Ag2ZnGeS4 in Pmn21 by GW (G₀W₀@r²SCAN) -> calculated direct gap Eg^dir 2.00 eV, quasiparticle residue at the top of the valence band 0.76, QP renormalization factor Z_CBM 0.80, calculated Eg^SOC 2.00 eV, calculated smallest direct gap including spin–orbit coupling (SOC) 2.00 eV [measured: Ag2ZnGeS4 (tetragonal, I-42m): band gap = 2.5 eV]
C18H14BrN in P1, triclinic by HSE06 hybrid DFT -> calculated direct gap Eg^dir 3.95 eV, calculated Eg^SOC 3.92 eV
Rb2KScH6 in Fm-3m, cubic by HSE06 hybrid DFT -> calculated direct gap Eg^dir 4.28 eV, calculated Eg^SOC 4.28 eV
Rb2CaCdCl6 in Fm-3m, cubic by HSE06 hybrid DFT -> calculated direct gap Eg^dir 5.69 eV, calculated Eg^SOC 5.67 eV
Cu2C2N3H2Cl2 in Imma, orthorhombic by HSE06 hybrid DFT -> calculated direct gap Eg^dir 1.40 eV
RbTlV2Cl8 in R-3, rhombohedral by HSE06 hybrid DFT -> calculated direct gap Eg^dir 3.42 eV, calculated Eg^SOC 3.38 eV
ZnNi2O4 in I41/a by HSE06 hybrid DFT -> calculated direct gap Eg^dir 2.13 eV
YPSe4 in P-1, triclinic by GW (G₀W₀@r²SCAN) -> calculated direct gap Eg^dir 2.60 eV, quasiparticle residue at the top of the valence band 0.76, QP renormalization factor Z_CBM 0.79, calculated Eg^SOC 2.52 eV, calculated smallest direct gap including spin–orbit coupling (SOC) 2.60 eV
Na2LaAcTe4 in P2/m, monoclinic by HSE06 hybrid DFT -> calculated direct gap Eg^dir 2.12 eV, calculated Eg^SOC 1.85 eV, calculated smallest direct gap including spin–orbit coupling (SOC) 1.87 eV
Cs2NiU3O12 in R-3m, rhombohedral by HSE06 hybrid DFT -> calculated direct gap Eg^dir 2.38 eV, calculated Eg^SOC 2.04 eV, calculated smallest direct gap including spin–orbit coupling (SOC) 2.19 eV
ZnIn2GeN4 in I-42m, tetragonal by GW (G₀W₀@r²SCAN) -> calculated direct gap Eg^dir 1.52 eV, quasiparticle residue at the top of the valence band 0.75, QP renormalization factor Z_CBM 0.79, calculated Eg^SOC 1.52 eV, calculated smallest direct gap including spin–orbit coupling (SOC) 1.52 eV
BC9N2Br2Cl5F2 in P-1, triclinic by HSE06 hybrid DFT -> calculated direct gap Eg^dir 2.13 eV, calculated Eg^SOC 2.08 eV
K2AtF in P4/nmm, tetragonal by HSE06 hybrid DFT -> calculated direct gap Eg^dir 4.53 eV, calculated Eg^SOC 3.62 eV, calculated smallest direct gap including spin–orbit coupling (SOC) 3.64 eV
Pb3In2Br8 in C2/m, monoclinic by HSE06 hybrid DFT -> calculated direct gap Eg^dir 2.92 eV, calculated Eg^SOC 2.47 eV, calculated smallest direct gap including spin–orbit coupling (SOC) 2.47 eV
C12H10CuN2O6 in Cc, monoclinic by HSE06 hybrid DFT -> calculated direct gap Eg^dir 2.64 eV
kermesite (antimony oxysulfide) in P-1, triclinic by GW (G₀W₀@r²SCAN) -> calculated direct gap Eg^dir 2.21 eV, quasiparticle residue at the top of the valence band 0.76, QP renormalization factor Z_CBM 0.79, calculated Eg^SOC 2.16 eV, calculated smallest direct gap including spin–orbit coupling (SOC) 2.16 eV